ZnO in P63mc, no. 186, Na replacing Zn at a screw-type threading dislocation with a c-type Burgers vector, b = [0001], line direction [0001], lowest-energy core found, one defect every 10.4 Å along the line
functional: dielectric-dependent r²SCAN hybrid on r²SCAN geometries
remark: the same calculation in r2SCAN missed its lab check in Si
binding energy to the dislocation (positive if they attract, charge -1): 1.49 eV

SiH4(ad) → SiH3(ad) + H(ad) on Co/Si-terminated CoSi(100) precovered with CH2CHCH2 at 3.4 × 10¹⁴ cm⁻², surface cell area 1.17 nm²
functional: harmonic transition-state theory on rev-vdW-DF2
remark: this method missed its lab check on clean surfaces' barriers; the layer rearranges into a higher form than its reference, and a lower one may exist; it may split as it lands
log10 of the forward rate constant in s⁻¹ (200 °C): 12.0
log10 of the forward rate constant in s⁻¹ (300 °C): 12.2
log10 of the forward rate constant in s⁻¹ (400 °C): 12.4

Al_n cluster (n = 4) adsorbed on a 1T-phase SnS2 monolayer, minimum-energy configuration found, non-reacted with the surface
functional: PBEsol
remark: the same calculation in r2SCAN+rVV10 missed its lab check; the intact adatom is only metastable; rests on an intact structure that is metastable against reacting with the surface; the flat form isn't level
binding energy per atom against isolated adatoms (positive if bound): 0.38 eV
energy to detach one atom as an isolated adatom: 1.12 eV

adsorbed CC(O)CC(CF3)O on θ-CuAl2(101) with mixed Al/Cu termination
functional: RPBE//rev-vdW-DF2
remark: the same calculation in rev-vdW-DF2 missed its lab check
formation energy (against CH4(g), H2O(g), HF(g) and H2(g)): 10.43 eV

Si, (Pt_Si–Li_i) defect complex, charge -1, spin 1, about Cs symmetry, nucleus: Si with 4 Si at 2.35 to 2.37 Å, 3.7 Å from the atom with the most spin, mean of 2 alike
functional: HSE06
remark: the ground state is unsure; sensitive to the k-mesh; rough, as it's sensitive to the k-mesh; the isotropic part lacks core polarization
isotropic ²⁹Si hyperfine coupling a: -19.9 MHz
axial ²⁹Si hyperfine coupling b (A∥ = a + 2b): -2.05 MHz

β-Si3N4(10-10) with 4.5 NH2 and 4.5 NH per nm², etch step (*N)2Si(OH)2 + H2O(g) + H2O(g) → (*N)Si(OH)3 + *NH + H2O(g) (H2O breaking the Si-N back bond, with a second H2O as the proton's relay; once the site has reacted with 1 H2O), 1.32 nm² cell
functional: HSE06-D3(BJ)//r²SCAN+rVV10
lowest unoccupied level of the slab (after the step, with any gaseous product gone, relative to vacuum): -0.88 eV

unsupported (111) nanosheet comprising 6 cationic layers of orthorhombic Pca21-ZrO2, P along c, 1 × (+OH⁻ positive face, +H⁺ negative face), 2 Y-for-Zr substitution and 1 V_O per 46 Å² surface cell, dopants in the inner middle layers
functional: r²SCAN+rVV10
remark: not checked against measurements
mean effective coordination number of Y: 7.65
mean bond length of Y: 2.335 Å
mean Bader charge of Y: 2.26 e
shortest distance from Y to Y: 3.66 Å
shortest distance from Y to O vacancy: 3.46 Å
mean change in the bond vectors far from the dopants: 0.15 Å

near-interface regular Al–O bond, a-Al2O3 on a-SiO2, 0.1 Å into the amorphous Al2O3 from interface 2, total charge 0, reaction: Al-O + H2 → Al-H + H-O
functional: HISS
remark: one path at one site in one model; the bonds that change differ from those named; not checked against measurements
energy of the initial state relative to the neutral site alone and H2 in the gas: 0.55 eV
energy of the final state relative to the neutral site alone and H2 in the gas: 1.43 eV

interstitial H in amorphous In-Zn oxide (In:Zn = 5:1), 174-atom sample no. 4
functional: HSE06 (relaxed in HSE06) + transition-state theory with r²SCAN prefactors
remark: a learned potential made the glass; the activation energy is too high, to judge by measurements
log10 of the defect's diffusivity in cm²/s (charge +1, at 100 °C): -19.0
log10 of the defect's diffusivity in cm²/s (charge +1, at 200 °C): -15.5

AlN, Re_Al defect, spin state with total moment 2 μB for defect charge +2 and 1 μB for defect charge +1
functional: HSE06
mass-weighted displacement ΔQ between the charge states (+2/+1): 2.28 amu^½ Å
largest displacement of an atom between the charge states (+2/+1): 0.15 Å

AlH(CH3)2 + HBr → AlH(CH3)Br + CH4 (gas-phase protonolysis)
functional: PW6B95-D3(BJ)//ωB97X-D3(BJ)
reaction enthalpy at 298 K: -171.8 kJ/mol

a-InGaZnO (In:Ga:Zn = 1:1:4), Zn atom (bonded to 5 O; to 4 O without the defect; 2.66 Å from the defect) at interstitial H (charge -1; as a hydroxyl; nearest metals Zn at 2.3 Å, Zn at 2.7 Å, Zn at 2.7 Å, Ga at 2.8 Å and In at 2.8 Å)
functional: LAK on r²SCAN geometries
remark: such values missed their lab check; a learned potential made the glass; metals trap two of the electrons, and in HSE06 such forms are almost never as stable as charge +1; includes a lasting rearrangement of the glass; the sign means little, as η is near 1
quadrupole coupling C_Q of ⁶⁷Zn: -9.9 MHz